[PBEsol] La₄N₂O₃ (C2/m, no. 12), (010) slab, 7.3 Å slab: electron affinity = 1.6 eV
[r2SCAN] Cu₂HfP₂ (C2/m, no. 12): volume = 15 Å³/atom